DFT results

Pa2NpO6 in P-3m1; r2SCAN+U; interband contribution to ε<sub>2</sub> at 0.5 eV: 5.0; interband contribution to ε<sub>2</sub> at 0.75 eV: 4.5; interband contribution to ε<sub>2</sub> at 1 eV: 5.7; interband contribution to ε<sub>2</sub> at 1.25 eV: 3.3; interband contribution to ε<sub>2</sub> at 1.5 eV: 2.5; interband contribution to ε<sub>2</sub> at 2 eV: 1.8
BiPdF6 in Fm-3m; r2SCAN; interband contribution to ε<sub>2</sub> at 3 eV: 3.9; interband contribution to ε<sub>2</sub> at 5 eV: 0.88